hexagonal B5 In1 N4 P2 [#187] by rVV10 → electronic DOS in a window of about ±0.4 eV centered on the Fermi energy 0.155 states/eV per atom
SiBr4 [C2/c], at 8 GPa by r2SCAN meta-GGA → electron effective mass 1.23 m₀
monoclinic N3 W2 Zr2 [#12], under uniaxial strain of +1.6% in the [100] direction, other dimensions fixed by HISS → theoretical VBM–CBM gap 0.00 eV
MnNi6Hg [P-6m2], on the lattice of MnNi6Zn by r2SCAN meta-GGA → electronic DOS in a window of about ±0.2 eV centered on the Fermi energy 0.725 states/eV per atom, spin polarization around the Fermi energy -55.15 %, maximum site-projected spin moment 3.659 μB